{"formula": "Ga vacancy near the GaN(0001)/HfO2 interface", "case": "6.1 Å into GaN from interface 1, Ga-face GaN (0001) / HfO2, 4-fold N coordination", "xc": "DFT-HSE06", "remark": "one site in one model; a metastable level; a broken-symmetry spin state; this method missed its lab check", "vertical level above valence band of GaN (charge +1 to 0) [eV]": 1.14, "relaxation energy after the vertical transition (charge +1 to 0) [eV]": 0.42, "vertical level above valence band of GaN (charge 0 to +1) [eV]": 0.15, "relaxation energy after the vertical transition (charge 0 to +1) [eV]": 0.57, "mass-weighted displacement ΔQ between the charge states (+1/0) [amu^½ Å]": 2.1}